First-principles data

[r2SCAN meta-GGA] ZB indium phosphide, N_P–O_P center, defect charge -1, near-Cs geometry, strictly C1: mean distance from O to 3 In neighbours (for the defect's O, 64-site cell, one k-point) = 2.182 Å, mean distance from N to 3 In neighbours (for the defect's N, 64-site cell, one k-point) = 2.213 Å, net spin moment = 0 μB